Simulation summary

compound	space group	system	functional	remark	area fraction of {0001} facets in the Wulff shape [%]
Ba3 Ir1 O9 Ru1 Zn1	#164	-	r2SCAN+rVV10	-	18
Cl1 Mg1 Sc4	#187	face: (0 0 1)	r2SCAN+rVV10	-	40
Dy2CF2	P4/nmm	-	r2SCAN+rVV10	with most of the surface rearranged	34
Au1 Bi2 Zr6	#189	face: (0 0 1)	r2SCAN+rVV10	-	2
Na1 Pt1	#187	face: (0 0 1)	DFT-r2SCAN	with most of the surface rearranged	10
Dy2 F2 N1	#164	face: (0 0 1)	r2SCAN+rVV10	-	56
K1 Nb1 O2	#194	face: (0 0 1)	r2SCAN+rVV10	-	45
Pt2 Re1	#164	face: (0 0 1)	r2SCAN+rVV10	-	26